Calculated properties

orthorhombic Cs2Te3 [Cmc21] | r²SCAN+rVV10 | formation energy: -0.92 eV/atom
orthorhombic AuMg5Pt6 [Immm] | DFT (r2SCAN) | formation energy: -0.79 eV/atom